orthorhombic V₂Ni₂Ga (space group Cmmm, No. 65) / r2SCAN (remark: metallic, and in good metals electrons carry most of the heat) / Pugh's ductility index (B/G): 3.58 / longitudinal wave velocity: 5.42 km/s / transverse sound velocity: 2.45 km/s / mean acoustic wave velocity: 2.76 km/s / ΘD: 356 K / κL,min: 1.1 W/mK